Task: estimate the B3PW91 result for C4Cl4S3 (P-1, triclinic) (at 2 GPa).
Answer: computed direct band gap 3.483 eV